r²SCAN predicts that intermetallic Ti4IrIn (C2/m, #12) has a 3d-projected electron count per Ti site in the occupied bands of 2.9, an occupied Ti 3d band center relative to the Fermi level of -1.61 eV, a 5d-projected electron count per Ir site in the occupied bands of 8.0, an occupied Ir 5d band center relative to the Fermi level of -3.63 eV, a 5s-projected electron count per In site in the occupied bands of 1.2 and an occupied In 5s band center relative to the Fermi level of -6.47 eV. r2SCAN+U predicts that barium tantalum molybdenum oxide (Ba2TaMoO6) (Fm-3m, #225) has a 2p-projected electron count per O site in the occupied bands of 5.0 and an O 2p-band center vs. VBM (occupied states) of -3.81 eV. r²SCAN predicts that C2Na3O6 (Pnnm, #58) has a 2p-projected electron count per C site in the occupied bands of 1.4, an occupied C 2p band center relative to the Fermi level of -6.14 eV, a 2p-projected electron count per O site in the occupied bands of 4.8 and an occupied O 2p band center relative to the Fermi level of -3.31 eV. r2SCAN+rVV10 predicts that C10H10Br6CuN2 (P-1, #2) has a 2p-projected electron count per N site in the occupied bands of 3.2, a N 2p-band center vs. VBM (occupied states) of -7.27 eV, a 1s-projected electron count per H site in the occupied bands of 0.6, a H 1s-band center vs. VBM (occupied states) of -6.64 eV, a 3d-projected electron count per Cu site in the occupied bands of 9.4 and a Cu 3d-band center vs. VBM (occupied states) of -1.89 eV. r²SCAN gives intermetallic Sc4Ru5Sn (P4/mmm, #123) a 5p-projected electron count per Sn site in the occupied bands of 2.5 and an occupied Sn 5p band center relative to the Fermi level of -3.90 eV. r²SCAN predicts that thorium niobium nitride (ThNbN3) (Cmcm, #63) has a 2p-projected electron count per N site in the occupied bands of 3.9 and a N 2p-band center vs. VBM (occupied states) of -3.00 eV. r²SCAN gives K2O14Se2U3 (P-1, #2) a 3p-projected electron count per K site in the occupied bands of 6.0, a K 3p-band center vs. VBM (occupied states) of -11.36 eV, a 6d-projected electron count per U site in the occupied bands of 1.7, a U 6d-band center vs. VBM (occupied states) of -3.37 eV, a 5f-projected electron count per U site in the occupied bands of 2.6 and a U 5f-band center vs. VBM (occupied states) of -1.89 eV. r2SCAN+rVV10 predicts that C13H14CuN4O2S (P-1, #2) has a 3d-projected electron count per Cu site in the occupied bands of 9.3, a Cu 3d-band center vs. VBM (occupied states) of -2.77 eV, a 2p-projected electron count per C site in the occupied bands of 2.6, a C 2p-band center vs. VBM (occupied states) of -5.56 eV, a 2p-projected electron count per O site in the occupied bands of 4.7 and an O 2p-band center vs. VBM (occupied states) of -4.21 eV.